Formula; Case; Method; Remark; Reaction energy of the ligand's uptake [eV]
fluorinated α-Al2O3(0001), with 15.3 F per nm²; reaction Al* + F* + HI(g) → AlI* + HF(g) at a top Al atom (originally bonded to 3 O and 3 F), 1.37 nm² cell; ωB97M-V//r²SCAN+rVV10; not checked against measurements; 1.78
alpha-AlF₃(11-20); reaction AlH* + F* + SiH4(g) → AlH2* + SiH3F(g) at a top Al atom (originally bonded to 5 F), 1.39 nm² cell; HSE06-D3(BJ)//r²SCAN+rVV10; not checked against measurements; 1.11
amorphous HfO₂ surface with an F coverage of 6.7 nm⁻²; reaction HfH3* + F* + SiH4(g) → HfH4* + SiH3F(g) at a top Hf atom (originally bonded to 5 F and 1 O), 1.19 nm² cell; RPBE//r²SCAN+rVV10; "not checked against measurements; one patch of a glass that a learned potential made; the surface is metastable, as it has a lower form"; 0.61